Calculated properties

| Compound | Symmetry | Case | Functional | Result |
|---|---|---|---|---|
| Ni1 Pd1 Sn1 | P$\bar{6}$2m | (10$\bar{1}$0) surface plane, 18.4 Å slab | DFT-r2SCAN | surface energy σ 1.47 J/m² |
| Mg1 O3 Sn2 | Pmn2$_1$ | - | DFT-PBEsol | V/N 18.5 Å³ per atom |